DFT results

- the aqueous cleavage of the Si-O bond of Si(OH)3-OSiH3 (a cluster model of SiO2) by HF with H3PO4, 3 further explicit waters, etchant at 1 mol/L, its parts already together, associative path: LC-ωPBE-D3(BJ)/SMD//B3LYP-D4 (remark: this method missed its lab check; in ωB97M-V/SMD it lies below a neighboring minimum, so is no barrier from that side) free energy of the hydrogen-transfer transition state TS2 with respect to the isolated reactants at 25 °C 39.0 kJ/mol, free energy at 25 °C of the third activated complex (cleavage of the Si-O bond) with the separated reactants taken as zero 40.3 kJ/mol
- aqueous cleavage of the Si-N bond of SiCl(OH)2-NHSiH3 (a cluster model of nitride with leftover Cl) by HF, extra explicit waters: 3, etchant: 1 M, mechanism: associative: ωB97M-V/C-PCM//B3LYP-D4 (remark: this method missed its lab check; in ωB97M-V/SMD it lies below a neighboring minimum, so is no barrier from that side) free energy of the hydrogen-transfer transition state TS2 with respect to the isolated reactants at 25 °C 10.4 kJ/mol
- aqueous-phase Ge–Ge cleavage reaction of GeH₂(GeH₃)-GeH₃ (a cluster model for Ge) with NH₃, 3 extra explicit H2O, [etchant] = 1 M, direct route, no adduct: PBE0-D3(BJ)/SMD//B3LYP-D4 (remark: this method missed its lab check; no saddle was found, so a constrained structure stands in for it) Gibbs free energy change ΔG on going from the separated reactants to the second TS (Ge–O bond formation) at 25 °C 145.5 kJ/mol
- attack of water that breaks the Ge–Ge bond of the SiGe cluster model GeH(SiH₃)₂-GeH₃ in the aqueous phase, adduct-free direct route in pure H₂O, 3 explicit waters in addition to the reactants: ωB97M-V/SMD//B3LYP-D4 (remark: this method missed its lab check; in ωB97M-V/SMD it lies below a neighboring minimum, so is no barrier from that side) free energy of the hydrogen-transfer transition state TS2 with respect to the isolated reactants at 25 °C 160.5 kJ/mol
- HF₂⁻-mediated Si–N bond breaking in the Si(NH₂)₃-NHSiH₃ cluster model of silicon nitride in water, extra explicit waters: 3, etchant: 1 M, mechanism: associative: LC-ωPBE-D3(BJ)/SMD//B3LYP-D4 (remark: this method missed its lab check; in ωB97M-V/SMD it lies below a neighboring minimum, so is no barrier from that side) free energy of the hydrogen-transfer transition state TS2 with respect to the isolated reactants at 25 °C 27.7 kJ/mol
- aqueous Si–O cleavage reaction between NH₂OH (reacting at its O site) and Si(OH)₃-OSiH₃ (a molecular model of SiO₂), extra explicit waters: 3, etchant: 1 M, mechanism: associative: LC-ωPBE-D3(BJ)/SMD//B3LYP-D4 (remark: this method missed its lab check; in ωB97M-V/SMD it lies below a neighboring minimum, so is no barrier from that side) free energy of the hydrogen-transfer transition state TS2 with respect to the isolated reactants at 25 °C 86.1 kJ/mol, free energy at 25 °C of the third activated complex (cleavage of the Si-O bond) with the separated reactants taken as zero 86.3 kJ/mol
- acid hydrolysis of the Ga–P bond in the GaP cluster model Ga(OH)₂(H₂O)-PH₂ by aqueous H₃O⁺, 1 further explicit water, etchant at 1 mol/L, hydrolysis: ωB97M-V/C-PCM//B3LYP-D4 (remark: this method missed its lab check; in ωB97M-V/SMD it lies below a neighboring minimum, so is no barrier from that side; includes the metal's uptake of water; the metal may hold too few waters; with so few waters the separated reactants lie too high, so the etchant seems too reactive) ΔG_TS2 relative to the free reactants (Ga-P breaking, T = 25 °C) -16.0 kJ/mol
- the aqueous cleavage of the Si-N bond of SiF-NH at a corner of the cage Si4(NH)6, whose other corners bear H (a cluster model of silicon nitride) by HF, 3 further explicit waters, etchant at 1 mol/L, associative path: PBE0-D3(BJ)/SMD//B3LYP-D4 (remark: this method missed its lab check; in ωB97M-V/SMD it lies below a neighboring minimum, so is no barrier from that side) ΔG_TS2 relative to the free reactants (Si-N breaking, T = 25 °C) -45.3 kJ/mol
- B-O bond cleavage in B(OH)₂-OSi(OH)₃ (a borosilicate glass cluster model) by H₃PO₄ with H₃O⁺ in aqueous solution, associative reaction path, 1 M etchant as a preformed complex, 3 added explicit waters: PBE0-D3(BJ)/SMD//B3LYP-D4 (remark: this method missed its lab check; in ωB97M-V/SMD it lies below a neighboring minimum, so is no barrier from that side) free energy of the hydrogen-transfer transition state TS2 with respect to the isolated reactants at 25 °C 44.3 kJ/mol, free energy at 25 °C of the third activated complex (cleavage of the B-O bond) with the separated reactants taken as zero 49.7 kJ/mol
- the aqueous cleavage of the Si-N bond of Si(NH2)3-NHSi(NH2)3 (a cluster model of silicon nitride) by HF, 3 further explicit waters, etchant at 1 mol/L, associative path: PBE0-D3(BJ)/SMD//B3LYP-D4 (remark: this method missed its lab check; in ωB97M-V/SMD it lies below a neighboring minimum, so is no barrier from that side) free energy of the hydrogen-transfer transition state TS2 with respect to the isolated reactants at 25 °C -17.3 kJ/mol
- wet-etch step in which aqueous H₂O₂ breaks the V-O bond of the V₂O₅ cluster model VO(OH)₂-OVO(OH)₂ while keeping its own O-O bond, 3 additional explicit H₂O, etchant at 1 mol L⁻¹, path starting with binding of the new group at the metal center: ωB97M-V/C-PCM//B3LYP-D4 (remark: this method missed its lab check; in ωB97M-V/SMD it lies below a neighboring minimum, so is no barrier from that side; includes the metal's uptake of water; the metal may hold too few waters; forms with a further bridge, which can be much lower, were left out) free energy of the hydrogen-transfer transition state TS2 with respect to the isolated reactants at 25 °C 47.3 kJ/mol
- aqueous cleavage of the Si-H bond of Si(SiH3)3-H (a cluster model of silicon) by OH⁻ with N(CH3)4⁺, associative reaction path, 1 M etchant as a preformed complex, 3 added explicit waters: ωB97M-V/C-PCM//B3LYP-D4 (remark: this method missed its lab check; in ωB97M-V/SMD it lies below a neighboring minimum, so is no barrier from that side) ΔG_TS2 relative to the free reactants (Si-H breaking, T = 25 °C) 63.2 kJ/mol